1. clean (001) surface of C54-TiSi2, MoO2Cl2 adsorbed on a full inhibitor layer of pyridine (bound by pyridine → C5H4N* + H*; 3.8 per nm²), less one molecule per cell,, 1.57 nm² surface unit cell: rev-vdW-DF2//r²SCAN+rVV10 (remark: not checked against measurements; the slab has a lower form) ΔE_ads for the molecularly adsorbed state (negative = stable) -1.55 eV
2. 4H-SiC (space group P63mc, no. 186), B-for-C substitution (B_C), 2a site, 4-fold coordinated by Si, average neighbour distance 1.89 Å, with elemental reservoirs: r²SCAN with HSE06 band edges (remark: not checked against measurements) defect formation enthalpy with the Fermi energy at midgap 1.84 eV, stable charge state q at midgap EF -1 e
3. bare RuAl(110), surface Al atom (bonded to 6 Ru and 2 Al, and to Nb of the adsorbate; 0.3 Å below the adsorbate-free surface's top heavy atom) beside intact adsorbed NbCl5, coverage 1.00 per nm²: PBEsol ΔSCF on r²SCAN+rVV10 geometries (remark: its lab check passed, but had no case like this; its calibration, in a metal, may not carry over; at best metastable, as a reacted form is lower) Fermi-referenced Al 2p3/2 XPS binding energy calibrated to a single measured peak 71.44 eV
4. ZnInGaO4 (space group R3m, no. 160), Sn-for-Zn substitution (Sn_Zn), ordered structure, charge state +2, phonon-carrier scattering neglected, defect concentration 1×10²⁰ cm⁻³, directionally averaged: PBEsol (partly with r²SCAN force constants) + T-matrix and Boltzmann transport (remark: the same calculation in r2SCAN missed its lab check on dopants that give free carriers; the real, disordered material conducts heat much less well) phonon thermal conductivity at 300 K with the defect's mass mismatch but unchanged force constants 21.1 W/(m·K)
5. clean tungsten (110) surface, reaction Hf(NMe2)4 → Hf(NMe2)3* + NMe2* (Hf(NMe2)4 = tetrakis(dimethylamido)hafnium) at a full inhibitor layer of HCOOH (bound by HCOOH → CHO2* + ½ H2; 7.4 per nm²), less one molecule per cell,, 1.48 nm² surface unit cell: rev-vdW-DF2//r²SCAN+rVV10 (remark: not checked against measurements; the inhibitors move aside, over an unknown barrier) apparent activation energy relative to the separated reactants 1.05 eV, reaction barrier from the adsorbed state 1.78 eV, ΔETS, inhibited minus uninhibited surface, each at its best site 4.05 eV, reaction energy from the separated reactants to the adsorbed products 0.14 eV
6. an isolated pair of neutral Mg and Ti atoms, lowest electronic state found, relative to the separate atoms: scalar-relativistic r²SCAN (remark: not checked against measurements; r2SCAN's free Ti atom has a configuration that isn't the lowest in CCSD(T)) interaction energy at a separation of 2.4 Å -0.055 eV, interaction energy at a separation of 2.6 Å -0.406 eV
7. O_i defect in amorphous In-Ga-Zn oxide, cation ratio In:Ga:Zn = 1:3:6, site that forms a peroxide in charge state 0, with one O bonded to Ga at 1.92 Å and Zn at 2.23 Å and the other to Ga at 1.92 and 1.94 Å: HISS (remark: a learned potential made the glass; not checked against measurements, and a related check on crystals missed; a single hole may be bound too weakly; one site in one model; a lower form of another sort isn't counted) (0/−) defect level below the bottom of the conduction band 0.96 eV, (−/2−) defect level below the bottom of the conduction band 2.30 eV, (0/−) defect level above the top of the valence band 2.68 eV, (−/2−) defect level above the top of the valence band 1.34 eV
8. one Au atom on suspended single-layer 1H-MoSe2 with one O substituting for Se on the upper side, at the saddle point for penetration through the sheet: r²SCAN+rVV10 vertical displacement from the sheet midplane, upward positive -0.77 angstrom, QTAIM charge of Au -0.23 e, Hirshfeld spin population of Au, N↑ − N↓ 0.03 Bohr magnetons, total magnetic moment 1 Bohr magnetons, shortest gold–selenium distance 2.39 angstrom, shortest gold–molybdenum distance 2.52 angstrom
9. CH3NH2_ads → CH3NH_ads + H_ads on silicon-terminated NbSi2(10-12): rev-vdW-DF2 length of the breaking N-H bond in the transition state 1.49 angstrom, TS imaginary mode frequency with a frozen slab (absolute value) 1148 cm-1, q_ads(TS), net Bader charge -0.62 e, zero-point vibrational energy correction to the forward reaction barrier -0.23 eV
10. aqueous [Sn(NH3)2(H2O)2]²⁺, distorted seesaw, singlet: B3LYP-D4/C-PCM with no outer waters largest harmonic vibrational wave number ν̃ 3814 cm-1
11. reaction Ru(chd)(CO)3* → Ru(cyclo[CH2CHCHCHCHCH])(CO)3* + H* on Ru(0001) precovered with 10.1 O per nm², 1.59 nm² cell, chd: 1,3-cyclohexadiene: r²SCAN+rVV10//rev-vdW-DF2 (remark: the same calculation in rev-vdW-DF2 missed its lab check on clean surfaces' barriers) forward activation barrier from the adsorbed reactant 1.86 eV, reverse Ea relative to isolated adsorbed products 1.28 eV, ETS − E(gas-phase reactant) -0.49 eV
12. a free-standing (001) film of 8 cation layers cut from monoclinic (P21/c) ZrO2, in-plane lattice relaxed, with areas as cut, bare: HSE06 on r²SCAN+rVV10 geometries (remark: this method missed its lab check; the k-mesh can miss a band edge) E_vac − E_VBM(bulk) averaged over both surfaces 8.54 eV
13. ZnF2(110) with one added ZnF2 unit, reaction Zn(acac)* + F* → ZnF(acac)(g) at the added Zn atom (originally bonded to 5 F), surface unit cell of 1.65 nm²: rev-vdW-DF2//r²SCAN+rVV10 (remark: not checked against measurements) energy change on desorption of the etch product 2.25 eV
14. TiN(111) slab with F adatoms filling all the positions that would continue the N sublattice, Mo(CO)6 adsorbed, 0.93 nm² surface unit cell: r²SCAN+rVV10 (remark: not checked against measurements) ΔE_ads for the molecularly adsorbed state (negative = stable) -0.43 eV
15. pair of neutral P and Ru atoms in vacuum, lowest electronic state found, relative to the separated-atom limit: scalar-relativistic MP2 (remark: not checked against measurements) interaction energy at a separation of 0.2 Å 11800.7 eV, interaction energy at a separation of 0.25 Å 7228.8 eV, interaction energy at a separation of 0.3 Å 4755.6 eV, interaction energy at a separation of 0.35 Å 3315.3 eV, interaction energy at a separation of 0.4 Å 2352.4 eV, interaction energy at a separation of 0.45 Å 1676.8 eV
16. alpha-quartz SiO2 (space group P3221, no. 154), O–H complex (O_i–H_i), charge 0, spin 1/2, about C1 symmetry, nucleus: Si with 4 O at 1.59 to 1.63 Å, 3.14 Å from the atom with the most spin: PBEsol on HSE06 geometries atomic spin population (Voronoi partitioning) 0.002 electrons
17. BN (space group F-43m, no. 216), γ-line for a rigid shift of 1/2[1-10] on the (111) plane, shuffle set, n = 10×10²⁰ cm⁻³: LDA on r²SCAN geometries (remark: not checked against measurements) γus (normal and lateral relaxation) 6315 mJ/m²
18. pair of neutral Li and Cu atoms in vacuum, best candidate found for the electronic ground state: scalar-relativistic r²SCAN energy gap between the two lowest electronic configurations found at 0.07 Å 0.72 eV, energy gap between the two lowest electronic configurations found at 0.1 Å 0.73 eV, energy gap between the two lowest electronic configurations found at 0.125 Å 0.70 eV, energy gap between the two lowest electronic configurations found at 0.15 Å 0.65 eV, energy gap between the two lowest electronic configurations found at 0.2 Å 0.40 eV, energy gap between the two lowest electronic configurations found at 0.25 Å 0.23 eV
19. reaction NH3* + Cl* → NH2* + HCl* on the Cu(111) surface: optB88-vdW//rev-vdW-DF2 (remark: the same calculation in rev-vdW-DF2 missed its lab check; the top lies below the separated reactants or products) E_act vs. separately adsorbed reactants 1.61 eV
20. (Ta, N) co-substituted perovskite SrTiO3 (1 Ta on Ti sites and 1 N on O sites per 4 formula units), lowest-energy config. found, stress = 0, SG P4, pseudocubic a ≤ b ≤ c, single domain, 0 K, const. strain: DFT (LDA) (remark: the same calculation in r2SCAN+rVV10 missed its lab check; the cell is polar, so this may be a frozen ferroelectric's response; omits the quantum motion that keeps real SrTiO3 non-polar) mean static dielectric constant ε0 153, εs along a 178, static relative permittivity along the b axis 178, static k value in the c direction 103
21. gaseous NiH(dmap), name: (1-dimethylamino-2-propoxo)hydridonickel: ωB97M-V//ωB97X-D3(BJ) (remark: spin-contaminated) H 1s component of the MO emptied upon vertical ionization 30 %, Ni 3d component of the MO emptied upon vertical ionization 27 %, N 2p component of the MO emptied upon vertical ionization 18 %, Ni 4s component of the MO emptied upon vertical ionization 15 %, rms radius of the hole orbital for vertical ionization 1.7 angstrom
22. Ir(111)-(2×2) with 0.25 ML of O in fcc sites, Hf atom (bonded to 3 N and 5 C, and to O of the surface) of intact adsorbed HfCp(NMe2)3, adsorbate coverage of 0.98 per nm²: r²SCAN+rVV10 shortest Hf–N bond length 2.09 angstrom, max. Hf-N bond distance 2.18 angstrom, shortest Hf–C bond length 2.49 angstrom, max. Hf-C bond distance 2.54 angstrom, Hf(adsorbate)-O(surface) bond distance 2.25 angstrom, vertical offset Δz from the highest non-H atom of the pre-adsorption surface 2.5 angstrom
23. fragmentation of gaseous SiBr3⁺ to SiBr2⁺ and a neutral Br atom: ωB97M-V//ωB97X-D3(BJ) (remark: not checked against measurements) energy of dissociation at 0 K 3.73 eV
24. interfacial Ge dangling bond (Si₂Ge back-bonds) at SiO2 on unstrained Si0.5Ge0.5(001), 0.9 Å into the Si0.5Ge0.5 from interface 1, total charge 0, reaction: Ge• + HF → Ge-F + H: HSE06 + transition-state theory with a kT/h prefactor (remark: one path at one site in one model; the released atom ends up bonded, not free; not checked against measurements) log10 of the zero-point-energy-corrected forward reaction frequency in Hz (s⁻¹) at 125 °C -1.3, log10 of the zero-point-energy-corrected forward reaction frequency in Hz (s⁻¹) at 400 °C 4.8